{"compound": "CrWN2", "space_group": "Pmma", "method": "PBE", "remark": "doubtful", "density [g cm⁻³]": 11.81, "average nearest-neighbor distance [Å]": 2.105, "lattice parameter along the a axis [Å]": 5.521, "b [Å]": 2.797, "lattice parameter c [Å]": 4.804, "mean bond length at the Cr site for 6-fold coordination [Å]": 2.103}
{"compound": "ordered Hf0.5Ti0.5", "space_group": "P-6m2", "system": "3:3 superlattice", "method": "PBEsol", "density [g cm⁻³]": 9.806, "average nearest-neighbor distance [Å]": 2.904, "lattice parameter along the a axis [Å]": 3.045, "lattice parameter c [Å]": 14.32, "mean bond length at the Hf site for 12-fold coordination [Å]": 3.055, "mean bond length at the Ti site for 12-fold coordination [Å]": 2.956}
{"compound": "Ni2PtRuSi2Ge2", "space_group": "Pm", "system": "1:1 superlattice", "method": "PBEsol", "density [g cm⁻³]": 9.272, "average nearest-neighbor distance [Å]": 2.372, "lattice parameter along the a axis [Å]": 5.366, "b [Å]": 3.430, "lattice parameter c [Å]": 5.984, "lattice angle β of the conventional cell [deg]": 90.45}
{"compound": "ordered HgSi0.5Ge0.5N2", "space_group": "P3m1", "system": "1:1 superlattice", "method": "PBEsol", "density [g cm⁻³]": 8.925, "average nearest-neighbor distance [Å]": 1.897, "lattice parameter along the a axis [Å]": 3.181, "lattice parameter c [Å]": 11.85, "mean shortest distance from Si to any other atom [Å]": 1.637}
{"compound": "cubic perovskite ZrSrO3", "method": "PBEsol", "density [g cm⁻³]": 5.346, "average nearest-neighbor distance [Å]": 2.236, "lattice parameter along the a axis [Å]": 4.130, "mean bond length at the Zr site for 6-fold coordination [Å]": 2.065, "observed": "density = 5.48 g/cm³ (cubic perovskite, pycnometry), a = 4.154 Å (cubic perovskite)"}
{"compound": "ordered Zn0.5Hg0.5S", "space_group": "Pmn2_1", "method": "PBEsol", "density [g cm⁻³]": 6.196, "average nearest-neighbor distance [Å]": 2.374, "lattice parameter along the a axis [Å]": 3.940, "b [Å]": 6.948, "lattice parameter c [Å]": 6.463, "mean bond length at the Zn site for 4-fold coordination [Å]": 2.345}
{"compound": "WMoSeSTe2", "space_group": "P3m1", "system": "2 + 2 superlattice", "method": "PBE+D3(BJ)", "density [g cm⁻³]": 8.471, "average nearest-neighbor distance [Å]": 2.559, "lattice parameter along the a axis [Å]": 3.352, "lattice parameter c [Å]": 26.03, "mean bond length at the S site for 3-fold coordination [Å]": 2.430, "mean bond length at the Se site for 3-fold coordination [Å]": 2.533}
{"compound": "SnZnO2", "space_group": "P4/nmm", "system": "2:2 superlattice", "method": "PBE+D3(BJ)", "density [g cm⁻³]": 6.049, "average nearest-neighbor distance [Å]": 2.079, "lattice parameter along the a axis [Å]": 3.885, "lattice parameter c [Å]": 7.860, "mean bond length at the Sn site for 4-fold coordination [Å]": 2.253, "mean bond length at the Zn site for 4-fold coordination [Å]": 2.021}
{"compound": "RuOs", "space_group": "P-3m1", "system": "2 + 2 superlattice", "method": "PBEsol", "density [g cm⁻³]": 17.75, "average nearest-neighbor distance [Å]": 2.648, "lattice parameter along the a axis [Å]": 2.712, "lattice parameter c [Å]": 8.558, "mean bond length at the Os site for 12-fold coordination [Å]": 2.683, "mean bond length at the Ru site for 12-fold coordination [Å]": 2.680}
{"compound": "PdPtBiSn", "space_group": "P-6m2", "system": "2 + 2 superlattice", "method": "PBE", "density [g cm⁻³]": 11.80, "average nearest-neighbor distance [Å]": 2.789, "lattice parameter along the a axis [Å]": 4.262, "lattice parameter c [Å]": 11.26, "mean bond length at the Pd site for 8-fold coordination [Å]": 2.832, "mean bond length at the Pt site for 8-fold coordination [Å]": 2.827}
{"compound": "AlScCu2O4", "space_group": "P-3m1", "system": "1:1 superlattice", "method": "PBEsol", "density [g cm⁻³]": 4.867, "average nearest-neighbor distance [Å]": 1.876, "lattice parameter along the a axis [Å]": 3.021, "lattice parameter c [Å]": 11.35, "mean bond length at the Sc site for 6-fold coordination [Å]": 2.057, "mean bond length at the Al site for 6-fold coordination [Å]": 1.971}
{"compound": "CdHg2Zn3Se3S3", "space_group": "Cm", "system": "1 + 1 superlattice", "method": "r2SCAN", "density [g cm⁻³]": 5.975, "average nearest-neighbor distance [Å]": 2.454, "lattice parameter along the a axis [Å]": 7.014, "b [Å]": 12.14, "lattice parameter c [Å]": 7.196, "lattice angle β of the conventional cell [deg]": 109.0}
{"compound": "ordered BaTe0.5Se0.5", "space_group": "P4/nmm", "system": "4:4 superlattice", "method": "PBEsol", "density [g cm⁻³]": 5.135, "average nearest-neighbor distance [Å]": 3.312, "lattice parameter along the a axis [Å]": 4.799, "lattice parameter c [Å]": 27.02, "mean bond length at the Te site for 6-fold coordination [Å]": 3.425, "mean bond length at the Se site for 6-fold coordination [Å]": 3.352}
{"compound": "ordered WSe0.25Te1.75", "space_group": "Pm", "method": "rev-vdW-DF2", "density [g cm⁻³]": 9.492, "average nearest-neighbor distance [Å]": 2.690, "lattice parameter along the a axis [Å]": 6.069, "b [Å]": 3.506, "lattice parameter c [Å]": 14.04, "lattice angle β of the conventional cell [deg]": 90.04}
{"compound": "ordered KSn0.5Ge0.5Sb", "space_group": "P3m1", "system": "1:1 superlattice", "method": "r2SCAN", "density [g cm⁻³]": 4.112, "average nearest-neighbor distance [Å]": 3.063, "lattice parameter along the a axis [Å]": 4.293, "lattice parameter c [Å]": 12.98, "mean bond length at the Sn site for 3-fold coordination [Å]": 2.873, "mean bond length at the Ge site for 3-fold coordination [Å]": 2.788}
{"compound": "NaAgCl2", "space_group": "P4/mmm", "system": "1 + 1 superlattice", "method": "PBEsol", "density [g cm⁻³]": 4.023, "average nearest-neighbor distance [Å]": 2.745, "lattice parameter along the a axis [Å]": 3.894, "lattice parameter c [Å]": 5.491, "mean bond length at the Na site for 6-fold coordination [Å]": 2.751, "mean bond length at the Ag site for 6-fold coordination [Å]": 2.751}
{"compound": "RhPdCu6N2", "space_group": "P4/mmm", "system": "2:2 superlattice", "method": "PBE", "density [g cm⁻³]": 8.816, "average nearest-neighbor distance [Å]": 2.097, "lattice parameter along the a axis [Å]": 3.875, "lattice parameter c [Å]": 15.52, "mean bond length at the Pd site for 12-fold coordination [Å]": 2.747, "mean bond length at the Rh site for 12-fold coordination [Å]": 2.736}
{"compound": "Co4Pd", "space_group": "C2/m", "method": "PBEsol", "density [g cm⁻³]": 9.995, "average nearest-neighbor distance [Å]": 2.425, "lattice parameter along the a axis [Å]": 8.368, "b [Å]": 2.544, "lattice parameter c [Å]": 6.193, "lattice angle β of the conventional cell [deg]": 120.4}
{"compound": "ordered Ta1.5Nb1.5CN2", "space_group": "Pmm2", "system": "1:1 superlattice", "method": "PBEsol", "density [g cm⁻³]": 11.51, "average nearest-neighbor distance [Å]": 2.208, "lattice parameter along the a axis [Å]": 2.963, "b [Å]": 8.562, "lattice parameter c [Å]": 5.130, "mean bond length at the Nb site for 6-fold coordination [Å]": 2.235}
{"compound": "Y2Nb2N4SeS", "space_group": "P-6m2", "system": "1 + 1 superlattice", "method": "PBEsol", "density [g cm⁻³]": 5.920, "average nearest-neighbor distance [Å]": 2.199, "lattice parameter along the a axis [Å]": 3.653, "lattice parameter c [Å]": 12.88, "mean bond length at the S site for 6-fold coordination [Å]": 2.775, "mean bond length at the Se site for 6-fold coordination [Å]": 2.929}
{"compound": "MgCdZn2O4", "space_group": "Pm", "system": "2 + 2 superlattice", "method": "PBEsol", "density [g cm⁻³]": 5.348, "average nearest-neighbor distance [Å]": 1.994, "lattice parameter along the a axis [Å]": 5.770, "b [Å]": 3.330, "lattice parameter c [Å]": 10.71, "lattice angle β of the conventional cell [deg]": 90.39}
{"compound": "TaSiC2", "space_group": "I-42d", "method": "PBEsol", "density [g cm⁻³]": 8.045, "average nearest-neighbor distance [Å]": 1.944, "lattice parameter along the a axis [Å]": 4.726, "lattice parameter c [Å]": 8.617, "mean bond length at the Ta site for 4-fold coordination [Å]": 2.089}
{"compound": "HfZrSn2S6Se2", "space_group": "P3m1", "system": "2 + 2 superlattice", "method": "PBE+D3(BJ)", "density [g cm⁻³]": 5.166, "average nearest-neighbor distance [Å]": 2.586, "lattice parameter along the a axis [Å]": 3.673, "lattice parameter c [Å]": 47.18, "mean bond length at the Zr site for 6-fold coordination [Å]": 2.618, "mean bond length at the Hf site for 6-fold coordination [Å]": 2.604}
{"compound": "ordered Mg0.25Zn0.25Cd0.5O", "space_group": "P-4m2", "system": "1:1 superlattice", "method": "PBEsol", "density [g cm⁻³]": 5.646, "average nearest-neighbor distance [Å]": 2.037, "lattice parameter along the a axis [Å]": 3.376, "lattice parameter c [Å]": 9.770, "mean bond length at the Zn site for 4-fold coordination [Å]": 1.986, "mean bond length at the Mg site for 4-fold coordination [Å]": 1.986}